{"compound": "Mn_4 cluster adsorbed on a freestanding MoS₂ monolayer with a top-side S vacancy concentration of 1/16", "system": "most stable flat-lying geometry", "method": "r2SCAN+rVV10", "remark": "its magnetic state differs between methods; the flat form isn't level", "closest Mn···Mn contact within the cluster [Å]": 2.51, "shortest distance to a surface S atom [Å]": 2.40, "q_B(cluster) [e]": 2.03, "sum of the Hirshfeld spin moments of the cluster atoms [μB]": 0.4, "metal–support adhesion energy of the whole cluster, with the free cluster held in its adsorbed shape (positive if bound) [eV]": 6.26}
{"compound": "3-atom Mn cluster on bare C54-TiSi₂(001)", "system": "most stable flat-lying geometry", "method": "r2SCAN+rVV10", "remark": "the thin slab distorts; the surface is metastable, as it has a lower form", "closest Mn···Mn contact within the cluster [Å]": 2.91, "shortest distance to a surface Si atom [Å]": 2.42, "q_B(cluster) [e]": 0.35, "sum of the Hirshfeld spin moments of the cluster atoms [μB]": 11.8, "metal–support adhesion energy of the whole cluster, with the free cluster held in its adsorbed shape (positive if bound) [eV]": 7.08}
{"compound": "a 3-atom Mn cluster on bare WC(0001), ending in W", "system": "lowest flat-lying form", "method": "r2SCAN+rVV10", "closest Mn···Mn contact within the cluster [Å]": 2.70, "shortest distance to a surface W atom [Å]": 2.68, "q_B(cluster) [e]": 0.48, "sum of the Hirshfeld spin moments of the cluster atoms [μB]": 12.3, "metal–support adhesion energy of the whole cluster, with the free cluster held in its adsorbed shape (positive if bound) [eV]": 8.06}
{"compound": "Ta(110)-supported Mn4 cluster", "system": "most stable flat-lying geometry", "method": "r2SCAN+rVV10", "closest Mn···Mn contact within the cluster [Å]": 2.93, "shortest distance to a surface Ta atom [Å]": 2.64, "q_B(cluster) [e]": -0.23, "sum of the Hirshfeld spin moments of the cluster atoms [μB]": 16.4, "metal–support adhesion energy of the whole cluster, with the free cluster held in its adsorbed shape (positive if bound) [eV]": 11.28}